Calculated properties

With rev-vdW-DF2, we obtain for cyclo-C(CHCH₃)CHCHCHCH/NiSi(111) (Ni/Si termination) a shortest bond from adsorbate C to surface Si of 1.96 Å and a longest C-C bond length within the adsorbate of 1.53 Å.
Calculations on CH₃C(CH)NCCHN adsorbed on CoSi(100) exposing both Co and Si atoms with rev-vdW-DF2 yield a shortest bond from adsorbate C to surface Si of 1.89 Å, a shortest bond from adsorbate C to surface Co of 1.93 Å, a shortest bond from adsorbate N to surface Si of 1.77 Å, a shortest bond from adsorbate N to surface Co of 1.87 Å, a longest C-C bond length within the adsorbate of 1.51 Å and a longest C-N bond length within the adsorbate of 1.37 Å.
With rev-vdW-DF2, we obtain for CH3CHC adsorbed on Si-terminated NiSi2(111) a shortest bond from adsorbate C to surface Si of 1.95 Å, a shortest bond from adsorbate C to surface Ni of 2.02 Å, a C-C bond length within the adsorbate of 1.52 Å and a C-H bond length within the adsorbate of 1.10 Å.
With rev-vdW-DF2, we obtain for cyclo[CH2CH2CH2CH2CHCH] adsorbed on Si-terminated C49-TiSi2(021) (axes a < c < b) a shortest bond from adsorbate C to surface Si of 1.94 Å and a longest C-C bond length within the adsorbate of 1.56 Å.
With rev-vdW-DF2, we obtain for chain-C6 adsorbed on Ru/Si-terminated CsCl-type RuSi(110) (chain-C6: a chain of bare carbon atoms) a shortest bond from adsorbate C to surface Si of 1.88 Å, a shortest bond from adsorbate C to surface Ru of 2.16 Å and a longest C-C bond length within the adsorbate of 1.35 Å.